First-principles data

Calculations on ordered Hf0.5Zr0.5O2 in I-4m2 (applied [110]–[001] shear of +4.5%) with DFT (PBEsol) yield a total energy per atom referenced to zero strain of 1.926 meV/atom and a τ_shear of 1.002 GPa.
With HSE06@PBE, we obtain for CaSe4Y2 in Fd-3m a calculated band-gap energy of 3.12 eV.
With r2SCAN meta-GGA, we obtain for GeSi11 in Cm a heat of formation of 0.02 eV per atom.
With r2SCAN meta-GGA, we obtain for ordered AlP0.25As0.25Sb0.5 in Cm (remark: without LO-TO splitting) a highest Γ-point phonon frequency of 412 cm^-1.
Calculations on CuLi2NaO2 in I4mm (biaxial ε∥ = +1.5%, (001) plane) with SevenNet-l3i5 (machine-learned potential) yield a total energy per atom referenced to zero strain of 1.541 meV/atom and an average in-plane normal stress (+ tensile, − compressive) of 1.332 GPa.
Calculations on CrHfN2 in P-6m2 with DFT (PBE) yield an average volume per atom of 10.3 Å³/atom.
Calculations on CoFe2Pt in P2/m with DFT (PBEsol) yield a calculated band-gap energy of 0.00 eV.
Calculations on GeHfO8Zr2 in I-4 with DFT (PBEsol) yield an average volume per atom of 10.8 Å³/atom.
With rev-vdW-DF2, we obtain for ordered In0.5Al0.5Se0.5Te0.5 in P3m1 (+1.6% biaxial strain in (0001), no Poisson relaxation) a reciprocal of the direction-averaged inverse hole effective mass of 0.288 m_0, a total energy per atom referenced to zero strain of 3.766 meV/atom and an average in-plane normal stress (+ tensile, − compressive) of 1.222 GPa.
With PBE+D3(BJ), we obtain for α-PtO2 in P-3m1 (+3.6% biaxial strain in the (0001) plane, other dimensions held) a lowest zone-centre optic mode frequency (negative when imaginary) of 461.6 cm^-1 and an ε∞ (isotropic average) of 9.677.
Calculations on ordered GaP0.75As0.25 in Amm2 with HSE06@PBE yield a calculated min. direct gap of 2.114 eV.
In experiments on unstrained RhTe2 (phase not stated), the band gap is 0 eV (a metal, no gap). Calculations on RhTe2 in Pnnm (-0.5% axial strain in the [010] direction) with DFT (PBEsol) yield a calculated band-gap energy of 0.00 eV.